Simulation summary

Formula, Symmetry, Case, Method, Theoretical band gap [eV], observed
PtNb2S6, C2/m, at a pressure of 2 GPa, r2SCAN+rVV10, 0.00, -
Pb3Ti2SnO9, Cm, [001] axis strained uniaxially by -1.5%, PBEsol, 2.25, -
V2CrRh5, Amm2, "Amm2-type order, 50% pairs of dissimilar atoms", PBEsol+DMFT, 0.00, -
tin diselenide (SnSe2), R-3m, -, HSEsol, 0.88, SnSe2 (P-3m1): band gap = 1.02 eV